{"compound": "Fe5Co2Pt2Pd", "space_group": "P4/mmm", "method": "r²SCAN", "DOS within ~0.2 eV of EF [states/eV per atom]": 0.569, "degree of spin polarisation around EF [%]": -54.58, "highest spin magnetic moment among all atomic sites [μB]": 3.173}
{"compound": "MoSnS2Se2", "space_group": "P3m1, No. 156", "system": "(0001) biaxial strain, ε = +0.8%", "method": "WC", "DOS within ~0.2 eV of EF [states/eV per atom]": 0.251}
{"compound": "AlNi2Ga", "space_group": "Fm-3m, No. 225", "method": "vdW-DF-cx", "DOS within ~0.2 eV of EF [states/eV per atom]": 0.417, "⟨vF⟩ [10⁵ m/s]": 7.301, "G_VRH [GPa]": 60.08, "Young's modulus E in the Hill approximation [GPa]": 161.3, "second-order elastic constant C11 [GPa]": 200.5, "second-order elastic constant C12 [GPa]": 155.2}
{"compound": "Ti2ZrHfSi4", "space_group": "Pm, No. 6", "system": "+1% (001) biaxial strain, out-of-plane dimension fixed", "method": "GGA-PBEsol", "DOS within ~0.2 eV of EF [states/eV per atom]": 0.302}
{"compound": "Ta2W", "space_group": "P-3m1, No. 164", "method": "r²SCAN", "DOS within ~0.2 eV of EF [states/eV per atom]": 0.924}
{"compound": "NiCoSi2", "space_group": "Pmm2, No. 25", "system": "+3% [001]/[010] shear strain", "method": "GGA-PBE", "DOS within ~0.2 eV of EF [states/eV per atom]": 0.373, "⟨vF⟩ [10⁵ m/s]": 3.907, "degree of spin polarisation around EF [%]": -30.31, "highest spin magnetic moment among all atomic sites [μB]": 0.350, "total energy per atom referenced to zero strain [meV atom⁻¹]": 4.378, "shear stress [GPa]": 4.046}
{"compound": "TaBaO3", "space_group": "Pm-3m, No. 221", "system": "(111) biaxial strain, ε = +1%", "method": "r²SCAN", "DOS within ~0.2 eV of EF [states/eV per atom]": 0.237, "total energy per atom referenced to zero strain [meV atom⁻¹]": 2.449, "average in-plane stress (tensile positive) [GPa]": 3.060}
{"compound": "Sn5C4Ge", "space_group": "R3m, No. 160", "method": "r²SCAN", "DOS within ~0.2 eV of EF [states/eV per atom]": 0.176}
{"compound": "MoNbS2Se2", "space_group": "P-6m2, No. 187", "system": "(0001) biaxial strain, ε = +3%", "method": "MS2", "DOS within ~0.2 eV of EF [states/eV per atom]": 0.533}
{"compound": "L12 Pd3Au", "space_group": "Pm-3m", "system": "+2% biaxial strain in the (110) plane, other dimensions held", "method": "RPBE", "DOS within ~0.2 eV of EF [states/eV per atom]": 1.323}
{"compound": "SnTiMoS6", "space_group": "Cm", "method": "GGA-PBEsol", "DOS within ~0.2 eV of EF [states/eV per atom]": 0.472}
{"compound": "Ni5PtMn2", "space_group": "Cmmm, No. 65", "method": "GGA-PBEsol", "DOS within ~0.2 eV of EF [states/eV per atom]": 1.050, "degree of spin polarisation around EF [%]": 11.26, "highest spin magnetic moment among all atomic sites [μB]": 3.163}